First-principles data

According to r²SCAN+rVV10, La-doped wurtzite AlN with La on 16.7% of cation sites ((0001) epitaxial film, -1% biaxial strain, alloy modeled by one Al40La8N48 SQS) has a mean Z*_⊥(Al), perpendicular to c of 2.60 e, a mean Z*_33 of Al (3 ∥ c) of 2.72 e, a mean Z*_⊥(La), perpendicular to c of 3.83 e, a mean Z*_33 of La (3 ∥ c) of 4.00 e, a mean Z*_⊥(N), perpendicular to c of -2.80 e and a mean Z*_33 of N (3 ∥ c) of -2.93 e.